First-principles data

DFT-PBEsol gives CaN2 (calcium pernitride) in I4/mmm (remark: without LO-TO splitting) a highest optical phonon frequency at Γ of 1569 1/cm.